Simulation summary

Crystal, Symmetry, Case, Theory, Result, observed
forsterite (Mg2SiO4), -, -, r2SCAN+U, bulk modulus K 132 GPa, "bulk modulus 129 GPa (olivine, adiabatic)"
B3 MgS, -, -, "r2SCAN, for one domain at 0 K", magnitude of the longitudinal piezoelectric coefficient d33 along c 0.0 pC/N, -
SrMg2N2, "P-3m1, #164", -, DFT (r2SCAN), mass per unit volume 3.80 g/cm³; energy relative to competing phases -30 meV atom⁻¹; atomization energy per atom 3.83 eV per atom, -
Sr2GaTaO6, "I4/m, #87", -, hybrid DFT (HSE06), "assured HSE06 electron DOS effective mass 1.60 m₀; minimum vertical separation between the two lowest conduction bands near the CBM (HSE06, up to 5 eV) 0.04 eV", -
kagome FeGe, -, -, "r2SCAN, from the optical spectrum", Drude plasma energy ħω_p 2.79 eV, -
Sc4GeTe3, "C2/m, #12", spin-orbit: if heavy, "the bands' velocities (r2SCAN, with PBEsol's spin-orbit correction)", "plasma frequency (r2SCAN, with any SOC correction) 3.14 eV", -
Y2GaTe(10-17) slab, "R-3m, #166", -, DFT (r2SCAN), WF 4.0 eV, -
Mg2GaSbN4, "Pmn2_1, #31", -, DFT (r2SCAN), magnetic moment per atom 0.0 Bohr magnetons per atom, -
Nd2Pt3Sn5, "Cmc2_1, #36", -, DFT (r2SCAN), enthalpy of formation -0.8 eV per atom, -
Fe2NiB(001) slab, "I-4, #82", -, DFT (r2SCAN), WF 4.9 eV, -
AgMg2InSe4, I-42m, -, "MPB, on r2SCAN+rVV10 with the gap of HSE06", minimum pitch between two waveguides at 1550 nm 1781 nm, -
AgTaWO6, R3, -, Boltzmann equation in r2SCAN, "coherence fraction κC/(κP + κC) at 300 K from r2SCAN BTE calculations 11.16 %; highest-to-lowest directional ratio of lattice thermal conductivity κl at 300 K obtained by solving the BTE with r2SCAN force constants 1.01; lattice thermal conductivity along the least conductive direction at 300 K (r2SCAN) 4.60 W/m-K; r2SCAN BTE mode-averaged phonon linewidth normalized by frequency at 300 K 2.95 %; κl,avg (300 K, phonon BTE, r2SCAN) 4.64 W/m-K", -